DFT results

formula & symmetry & method & maximum thickness-shear electromechanical coupling coefficient k² [%] & highest e$_{31}$,f under substrate clamping [C/m2] & maximum piezoelectric energy-harvesting figure of merit (FOM) [GPa] \\
\hline
GaMoO$_{6}$Sc & P4$_{2}$nm & r²SCAN & 4.7 & 1.57 & 6.1 \\
Ga4GeS7 & Pc & r²SCAN & 0.9 & 0.20 & 0.28 \\
ordered BeTe$_{0.5}$Se$_{0.5}$ & P$\bar{4}$m2 & r²SCAN & 1.9 & 0.29 & 1.1 \\
CrO$_{4}$Ta & I4$_{1}$md & r²SCAN+U and HSE06 & 0.7 & 0.46 & 0.95 \\
As$_{2}$Ba$_{3}$Sb$_{4}$Sr$_{3}$ & P$\bar{6}$2m & r²SCAN+rVV10 and r²SCAN & 0.5 & 0.12 & 0.17 \\
LaP$_{3}$O$_{9}$·3H$_{2}$O & P$\bar{6}$ & r²SCAN & 2.0 & 0.21 & 0.72 \\
CaZn3O4 & Cm & r²SCAN & 36.0 & 1.54 & 24.9 \\
Y3MnAlS7 (yttrium manganese aluminum sulfide) & P63 & r²SCAN and HSE06 & 3.3 & 0.43 & 1.3 \\